Compound; Symmetry; System; Theory; Remark; Result
MnFeInGa; Pmmm; -1% biaxial strain in the (010) plane; DFT-PBEsol; -; "D(E) averaged from about 0.2 eV below to about 0.2 eV above E_F 0.723 states/eV per atom; average electron speed at the Fermi level 3.409 10⁵ m/s; spin polarisation of the electronic states near the Fermi level -49.59 %; maximum spin magnetic moment on a single atom 2.790 μB; strain energy per atom 1.936 meV/atom; ⟨σ_∥⟩ (tension positive) -2.404 GPa"
NaKAuAs; Ama2; -; DFT-PBEsol; -; formation energy per atom -0.44 eV/atom
Na₂AuCoO₄; Cm; -; DFT-HSE06; -; maximum distance from Na to its first-shell neighbors 2.621 Å
Pt₃Si₂; R3̄m; -; r2SCAN+rVV10; -; D(E) averaged from about 0.2 eV below to about 0.2 eV above E_F 0.498 states/eV per atom
CdGaAlSe3Te; P1; -; DFT-r2SCAN; without LO-TO splitting; highest Γ-point phonon frequency 356 cm⁻¹
CrWF6; R-3; -; DFT-PBEsol; -; volume 13.2 Å³ per atom
SrLaIr; P3m1; -; DFT-HSE06; without LO-TO splitting; highest Γ-point phonon frequency 143 cm⁻¹
Cu₂NiSiO₄; P2/m; +1.6% uniaxial strain along [001]; PBE0; -; softest optical mode frequency at q = 0 (negative if unstable) 109.3 cm⁻¹
BaSrSi; Pnma; -; PET-OMAD-S (machine-learned potential); -; formation energy per atom -0.38 eV/atom
MgHg₃SSe₂Te; Cm; -1.2% biaxial strain in the (100) plane; DFT-r2SCAN; -; calculated band gap 0.42 eV
Mn₃ZnS₂Te₂; Pm; -; DFT-HSE06; -; "shortest Te nearest-neighbour distance 2.617 Å; maximum distance from Te to its first-shell neighbors 2.778 Å"
AlInGaBSb₂As₂; Pm; -; DFT-r2SCAN; -; "ρ_calc 5.226 g/cm³; average distance from each atom to its closest neighbor 2.388 Å; a 5.903 Å; b-axis lattice constant 4.077 Å; lattice constant c 8.129 Å; ∠(a, c) of the conventional cell 90.07 deg"